Al5 Be4 In3 S16 in P1; DD-RSH-CAM with spin-orbit coupling; calculated energy band gap: 4.29 eV
Al2 Mg2 O9 Si2 in P-3c1; DD-r²SCANH; DD-r²SCANH direct–fundamental gap difference E_g,dir − E_g: 0.08 eV